{"compound": "Pd2AuCu3", "space_group": "P4/mmm, no. 123", "method": "EAM (force field)", "elastic constant C11 [GPa]": 121.8, "elastic constant C12 [GPa]": 145.0, "elastic constant C13 [GPa]": 130.2, "elastic constant C33 [GPa]": 165.2, "elastic constant C44 [GPa]": 69.06}
{"compound": "NiRuAl2", "space_group": "I-4m2, no. 119", "method": "DFT-PBEsol", "remark": "doubtful: the cell is unstable against strain in DFT", "elastic constant C11 [GPa]": 163.9, "elastic constant C12 [GPa]": 278.8, "elastic constant C13 [GPa]": 128.3, "elastic constant C33 [GPa]": 281.2, "elastic constant C44 [GPa]": 76.78}
{"compound": "Pd2AuGaSn", "space_group": "P3m1, no. 156", "method": "DFT-PBEsol", "remark": "doubtful: the cell is unstable against strain in DFT", "elastic constant C11 [GPa]": 163.6, "elastic constant C12 [GPa]": 124.5, "elastic constant C13 [GPa]": 92.31, "elastic constant C33 [GPa]": 210.5, "elastic constant C44 [GPa]": -31.55}
{"compound": "YNbSi", "space_group": "P4/nmm, no. 129", "method": "PET-MAD-S 1.6 (machine-learned potential)", "elastic constant C11 [GPa]": 109.0, "elastic constant C12 [GPa]": 112.7, "elastic constant C13 [GPa]": 51.14, "elastic constant C33 [GPa]": 141.1, "elastic constant C44 [GPa]": 48.81}